orthorhombic Y3AgPd2Si2Ge in #38 / DFT-LDA (remark: doubtful: it includes the strain energy of another functional's geometry) / mixing enthalpy with respect to P-62m Y3Ag3Si2Ge and P-62m Y3Pd3Si2Ge: 6.387 meV per atom